compound	space group	case	method	reflectance at 589 nm [%]	RI at 589 nm	optical extinction coefficient at a wavelength of 589 nm	RI at 193 nm	optical extinction coefficient at a wavelength of 193 nm
HfV2WO10	P4	at 10 GPa	PBE0	15.14	2.274	0.000	2.702	1.749
NbMo2CrN4	P3m1	-	DFT (PBEsol)	57.07	2.714	3.390	2.240	1.771